Simulation summary

Crystal  System  Functional  Remark  Result
amorphous In-Zn oxide (In:Zn = 1:3)  In atom (bonded to 6 O at 2.09 to 2.40 Å), defect-free, quenched sample 1  r2SCAN meta-GGA  such values missed their lab check, which had only other elements; a learned potential made the glass  quadrupole coupling C_Q of ¹¹⁵In 285 MHz; field-gradient asymmetry η 0.32
polar Pca2₁ phase of ZrO2 with 9.38 cat.% Zn and compensating vacancies on 4.69% of O sites  0 GPa, one Zr29Zn3O61 quasirandom supercell, spatially uniform +P to −P switching, cross-plane oxygen motion through Pbcm  HSE06 on r2SCAN+rVV10 geometries  not checked against measurements  switching barrier 152.3 meV per formula unit